Computed values

| Formula | System | Functional | Remark | Minimum segregation energy over all sites, relative to the most stable bulk Rh site (negative if bound) [eV] |
|---|---|---|---|---|
| Ni at the Σ5 (001) twist grain boundary in fcc Rh | 1.38 solute atoms per nm² | PBEsol | the same calculation in r2SCAN missed its lab check | -0.18 |